First-principles data

| crystal | space group | case | functional | result |
|---|---|---|---|---|
| Cu2GaBS4 | Pna21 | - | DFT (r2SCAN) | rigidity modulus 51 GPa; Young modulus 130 GPa |
| ZnSc8Ti9N18 | R3m | - | DFT (r2SCAN) | ρ$_{calc}$ 4.95 g/cm^3; decomposition energy (negative if stable) 16 meV atom⁻¹; atomization energy per atom 6.45 eV atom⁻¹; density of states at the Fermi level 0.30 per eV per atom |
| Cs$_2$Pd$_3$SnSe$_6$ | R$\bar{3}$m | temperature: 300, bands: hse06, carriers: holes, doping: 19 | phonons at Γ and the response to a field (r2SCAN+rVV10) | low-frequency dielectric constant used as input to AMSET 11.2; effective polar phonon energy 13 meV |
| LiCu$_2$Si | Fm$\bar{3}$m | - | DFT (r2SCAN) | magnetic moment 0.00 μB/atom |